C20H15BrO3S [P21, no. 4] | r²SCAN+rVV10 | mean net atomic charge of C from Bader analysis: 0.12 e | mean net atomic charge of H from Bader analysis: 0.07 e | mean net atomic charge of O from Bader analysis: -1.19 e | mean net atomic charge of S from Bader analysis: 0.24 e | mean net atomic charge of Br from Bader analysis: -0.04 e
Ca8Pd2Al [C2/m, no. 12] | r²SCAN | mean net atomic charge of Ca from Bader analysis: 1.15 e | mean net atomic charge of Pd from Bader analysis: -3.14 e | mean net atomic charge of Al from Bader analysis: -2.94 e
Ta4Co3 [P6/mmm] | r²SCAN | mean net atomic charge of Ta from Bader analysis: 0.53 e | mean net atomic charge of Co from Bader analysis: -0.71 e
Tl2Fe(SO4)2·6H2O [P21/c, no. 14] | r²SCAN+U | mean net atomic charge of Tl from Bader analysis: 0.86 e | mean net atomic charge of Fe from Bader analysis: 1.55 e | mean net atomic charge of H from Bader analysis: 0.64 e | mean net atomic charge of S from Bader analysis: 4.06 e | mean net atomic charge of O from Bader analysis: -1.36 e